First-principles data

formula; space group; method; perceptual lightness L*; a* value; CIELAB b* (+ yellow, − blue); CIELAB chroma C*
Zr₂Bi; No. 63; r2SCAN meta-GGA; 75; 1; 0.00; 1